At the DFT (r2SCAN) level, Zn substituting for Cu in 2H-YCuO2 (P63/mmc) (1 in 8) shows an energy of substitution of 1.01 eV.
At the N12 level, the RbCuO2 (100) surface (C2/c) (15.9 Å thick film) shows an electron affinity (EA) of 4.30 eV.
At the PET-OMAD-S (machine-learned potential) level, the (110) surface of Ta3V2C5 (I4/mmm) (6.5 Å film) shows a surface formation energy of 1.54 J m-2.
According to DFT-PBEsol, Y_La in La3IrIn3Sn2 (P-62m) (16.7% Y substitution) has a near-Fermi-level density of states (DOS, window half-width ≈ 0.4 eV) of 0.396 states/eV per atom.
According to SG4, 2H-NbS2 (P63/mmc) has a near-Fermi-level density of states (DOS, window half-width ≈ 0.4 eV) of 0.712 states/eV per atom.
According to DFT (r2SCAN), a neutral Si vacancy in RhPtSi (F-43m) (48-atom cell) has an average outward relaxation of the first-neighbor shell around the defect of -0.040 angstrom and a largest displacement of a host atom of 0.069 angstrom.
At the v2-sregTM level, the Sc2TeSe (11-20) surface (P-6m2) (5.8 Å thick film) shows a vacuum work function of 3.35 eV.
According to optB86b-vdW, MoCu (P4/mmm) has a near-Fermi-level density of states (DOS, window half-width ≈ 0.2 eV) of 0.694 states/eV per atom and an average band velocity magnitude at E_F of 5.647 10⁵ m/s.
According to DFT-PBEsol, Y_Sr in SrZnSb2 (P4/nmm) (1/8 substitution) has an energy of substitution of 0.00 eV.
According to optPBE-vdW, Sn_Mg in Mg2PdAu6 (C2/m) (1/8 substitution) has a near-Fermi-level density of states (DOS, window half-width ≈ 0.4 eV) of 0.293 states/eV per atom.
According to r²SCAN+D3(BJ), Se_Cl (2-fold site) in NbCl3I (C2/m) (1/18 substitution) (remark: doubtful: the run may have ended in a false, metastable or unconverged electronic or spin state) has a net spin magnetic moment per cell of 0.002 μ_B and a maximum local spin moment of 0.001 μ_B.
According to optB88-vdW, the Hf5Ru6Sn (001) surface (Immm) (13.6 Å thick film) (remark: doubtful: it includes the strain energy of another functional's geometry) has a surface formation energy of 2.73 J m-2.
According to DFT-PBEsol, the (100) surface of FeNi6 (I4/mmm) (3.7 Å film) has a vacuum work function of 4.53 eV.
According to optB86b-vdW, Zn_Ti in A15 Ti3Ir (8.33% Zn substitution) has a near-Fermi-level density of states (DOS, window half-width ≈ 0.4 eV) of 1.197 states/eV per atom.
At the DFT-PBEsol level, Ga substituting for Pb (site 2 of 3) in Pb4SeTe3 (Pmmm) (1 in 16) (remark: doubtful) shows an energy of substitution of 0.78 eV.
According to MACE-MPA-0 (machine-learned potential), Ge_O (site 3 of 4) in mullite-type Bi2Al4O9 (1/18 substitution) has an energy of substitution of 8.55 eV.
At the DFT-PBEsol level, Ga_Si in Cu2SiSe3 (Cmc2_1) (1/6 substitution) shows an energy of substitution of -0.48 eV.
At the DFT (r2SCAN) level, the CeCu2Si2 (100) surface (I4/mmm) (8.1 Å thick film) shows a near-Fermi-level density of states (DOS, window half-width ≈ 0.2 eV) of 1.504 states/eV per atom.
According to hybrid DFT (HSE06), the Cs2PbBr4 (100) surface (C2/m) (6.2 Å thick film) has a surface formation energy of 0.14 J m-2.
At the SevenNet-0 (machine-learned potential) level, the Zr5NiZn4 (101) surface (P4/mmm) (9.6 Å thick film) shows a surface formation energy of 1.79 J m-2.
At the DFT-PBEsol level, Mo3Ru2Ni (P-6m2) shows an enthalpy of formation of 0.09 eV atom⁻¹.
According to hybrid DFT (HSE06), the (10-10) surface of Co2AuCuSn4 (P-3m1) (3.5 Å film) (remark: doubtful: it includes the strain energy of another functional's geometry) has a surface formation energy of 0.49 J m-2.
At the r²SCAN+D3(BJ) level, Zn_Sn^{×} (site 2 of 2) in Cd3ZnSn2O8 (Pm) (28-atom supercell, referenced to the pure elements) (remark: doubtful: it includes the strain energy of another functional's geometry) shows a formation enthalpy of 4.75 eV.
According to r²SCAN+SOC, Zr substituting for Sc (8-fold site) in Sc4Pt2PdAg (R-3m) (1 in 16) has a near-Fermi-level density of states (DOS, window half-width ≈ 0.4 eV) of 0.644 states/eV per atom.
At the DFT (r2SCAN) level, V_Y^{×} in YRuRh2C (P4/mmm) (simulation box of 30 atoms) shows an average outward relaxation of the first-neighbor shell around the defect of -0.027 angstrom and a largest displacement of a host atom of 0.058 angstrom.
According to DFT-PBEsol, BaPdO3 (C2/m) has a cell volume per atom of 14.6 Å^3/atom.
At the DFT-PBEsol level, PdNi2Ge2Si (P4mm) shows a cell volume per atom of 13.7 Å^3/atom.
According to DFT-PBEsol, a neutral C interstitial in WMo8 (I4/mmm) (27-atom cell) has a near-Fermi-level density of states (DOS, window half-width ≈ 0.4 eV) of 0.678 states/eV per atom.
According to rVV10, a sheet of Nb3WSe8 (Cm) (1 layer) has a vacuum work function of 5.51 eV.
According to r²SCAN+D4, In3Se2 (R-3m) has an enthalpy of formation of -0.49 eV atom⁻¹.
According to MACE-MPA-0 (machine-learned potential), V_As^{×} (site 2 of 3) in Ga4AlN2As3 (R3m) (30-atom supercell, referenced to the pure elements) has a formation enthalpy of 0.99 eV.
According to r²SCAN+D3(BJ)-ATM, SnPt2O6 (C2/m) has a cell volume per atom of 12.2 Å^3/atom.